Calculated properties

At the rVV10 level, Zr₂HfSe₃Te₃ in P3m1, trigonal shows a formation energy of -1.06 eV/atom.
At the LDA level, LiLaRhSb in F-43m shows a formation energy of -0.81 eV/atom.
According to MS-B86bl, HfCu₂STe₂ in C2/m, monoclinic (remark: doubtful: it includes the strain energy of another functional's geometry) has a formation energy of -0.61 eV/atom.
According to r2SCAN+rVV10, PtMn₄Ta in F4̄3m, cubic has a formation energy of 0.03 eV/atom.
According to HSE06, IrAl4 in R-3m has a formation energy of -0.32 eV/atom.
According to HSE06, Ta₂HfN in P4/nmm, tetragonal has a formation energy of -0.87 eV/atom.
According to r2SCAN, YIn3Sc4Te4 in I4mm has a formation energy of -0.57 eV/atom.
According to PET-OMAD-S (machine-learned potential), AlZr₄C₂As in P6̄m2, hexagonal has a formation energy of -0.90 eV/atom.
According to r2SCAN, PbHgK₂O₄ in P2/m, monoclinic has a formation energy of -1.13 eV/atom.
According to revTPSS, Mg3ZnAl3Ge2 in P-62m has a formation energy of -0.14 eV/atom.
At the r2SCAN+SOC level, CuTi₅ in P4/mmm, tetragonal shows a formation energy of -0.02 eV/atom.
At the r2SCAN+rVV10+SOC level, Hg₄ZnSe₂Te₃ in I4̄m2, tetragonal shows a formation energy of -0.27 eV/atom.